DFT (r2SCAN) gives Ti<sub>3</sub>N<sub>2</sub> (#167) a magnetic moment of 0.00 μB/atom. DFT (r2SCAN) predicts that Sc<sub>3</sub>TaN<sub>4</sub> (#65) has a magnetic moment of 0.00 μB/atom. r²SCAN+rVV10 gives YTe2 (P4/nmm) a magnetic moment of 0.00 μB/atom. DFT (r2SCAN) gives Hf<sub>6</sub>Zn<sub>6</sub>N (#227) (remark: the magnetic order is undecided) a magnetic moment of 0.10 μB/atom. DFT (r2SCAN) predicts that Y4AlN3 (P63/mmc) has a magnetic moment of 0.00 μB/atom. DFT (r2SCAN) predicts that K2Cd3F8 (R-3m) has a magnetic moment of 0.00 μB/atom. DFT (r2SCAN) gives Na3Pd (Fm-3m) a magnetic moment of 0.00 μB/atom. DFT (r2SCAN) predicts that Al<sub>2</sub>Ti<sub>5</sub>N<sub>3</sub> (#166) has a magnetic moment of 0.00 μB/atom. DFT (r2SCAN) gives Li2SiS3 (Cmc21) a magnetic moment of 0.00 μB/atom. DFT (r2SCAN) gives Cd<sub>2</sub>Sn<sub>2</sub>As<sub>3</sub>N (#5) a magnetic moment of 0.00 μB/atom. DFT (r2SCAN) gives LiSr2Ni16 (R3m) a magnetic moment of 0.49 μB/atom. DFT (r2SCAN) predicts that Sc<sub>3</sub>SnO (#221) has a magnetic moment of 0.00 μB/atom. DFT (r2SCAN) gives Sr3(AsO4)2 (R-3m) a magnetic moment of 0.00 μB/atom. DFT (r2SCAN) gives CuGePSe (R3m) a magnetic moment of 0.00 μB/atom. DFT (r2SCAN) gives V<sub>3</sub>SiC (#63) a magnetic moment of 0.00 μB/atom. DFT (r2SCAN) gives Ag3O (P-31m) a magnetic moment of 0.00 μB/atom. DFT (r2SCAN) predicts that CdGa<sub>2</sub>SnAs<sub>4</sub> (#121) has a magnetic moment of 0.00 μB/atom. DFT (r2SCAN) predicts that Y<sub>2</sub>Ga<sub>7</sub> (#12) has a magnetic moment of 0.00 μB/atom. DFT (r2SCAN) predicts that Ti<sub>2</sub>Se (#194) has a magnetic moment of 0.00 μB/atom. DFT (r2SCAN) gives ZrCuGe<sub>2</sub> (#129) a magnetic moment of 0.00 μB/atom. DFT (r2SCAN) gives ZrSi2-type hafnium disilicide a magnetic moment of 0.00 μB/atom. DFT (r2SCAN) gives ZnTi<sub>4</sub>N<sub>3</sub> (#194) a magnetic moment of 0.00 μB/atom. DFT (r2SCAN) gives lead aluminate (#40) a magnetic moment of 0.00 μB/atom. DFT (r2SCAN) predicts that Zr<sub>2</sub>Ag<sub>3</sub> (#129) has a magnetic moment of 0.00 μB/atom. DFT (r2SCAN) gives TiNb<sub>3</sub>C<sub>4</sub> (#221) a magnetic moment of 0.00 μB/atom. DFT-PBEsol predicts that Hf<sub>2</sub>Ti<sub>2</sub>N<sub>3</sub> (#12) has a magnetic moment of 0.00 μB/atom. DFT (r2SCAN) predicts that Zr<sub>6</sub>N<sub>5</sub> (#12) has a magnetic moment of 0.00 μB/atom. DFT (r2SCAN) predicts that ScTiSb (P4/nmm) has a magnetic moment of 0.00 μB/atom. DFT (r2SCAN) predicts that zircon-type hafnium silicate has a magnetic moment of 0.00 μB/atom. DFT (r2SCAN) gives TiW<sub>3</sub>N<sub>4</sub> (#221) a magnetic moment of 0.00 μB/atom. DFT (r2SCAN) predicts that NaNiSbO<sub>4</sub> (#74) has a magnetic moment of 0.00 μB/atom. DFT (r2SCAN) gives BYF (#12) a magnetic moment of 0.00 μB/atom.